First-principles data

Within r²SCAN, TiHfScMgO6 (#146) is found to have a density of 5.78 g/cm3, an E_compound − E_competing phases of 75 meV atom⁻¹ and a cohesive energy per atom of 6.80 eV atom⁻¹.